At the PBEsol level, rhombohedral Ag$_{3}$LiS$_{3}$SeTi [#160] (remark: doubtful: the cell and its end members may not have kept one structure) shows an excess enthalpy over a mechanical mixture of P-43m LiAg$_{3}$TiSe$_{4}$ and P-43m LiAg$_{3}$TiS$_{4}$ of -0.626 meV atom⁻¹.